DFT results

Task: estimate the r²SCAN result for a free-standing [110] NW (diameter 1.09 nm) of tetragonal Ru2Al3 in I4/mmm, tetragonal (Al18Ru12 per period, 30 atoms in total) (remark: magnetic here, unlike the bulk, perhaps spuriously; functionals differ widely on its moments; its moments gain little, and may vanish with more k-points).
Answer: density of states at the Fermi level 0.429 states/(eV atom)